orthorhombic Mg2RhIn (space group Cmcm, no. 63) | rSCAN | DOS within ~0.4 eV of EF: 0.413 states/eV per atom